## a Ga dangling bond (backed by three N) near the interface of SiO2 on the polar faces of Al0.25Ga0.75N, 0.6 Å into the Al0.25Ga0.75N from interface 1, the metal face, (0001), of Al0.25Ga0.75N against SiO2, total charge 0, reaction: among the atoms of Ga-Cl + H2O, a step that breaks Al-Cl and forms Al-O
r2SCAN meta-GGA results
remark: one path at one site in one model; a more direct path may be much lower; may include a change elsewhere in the stack; not checked against measurements
energy of the transition state relative to the neutral passivated site alone and H2O in the gas: 0.32 eV

## a Ge dangling bond (backed by two Si and one Ge) near the interface of SiO2 on relaxed Si0.25Ge0.75(001), 0.9 Å into the Si0.25Ge0.75 from interface 1, total charge 0, reaction: Ge-H + H2O → Ge-OH + H2
RPBE results
remark: one path at one site in one model; an end point may not be fully relaxed; not checked against measurements
energy of the transition state relative to the neutral passivated site alone and H2O in the gas: 1.95 eV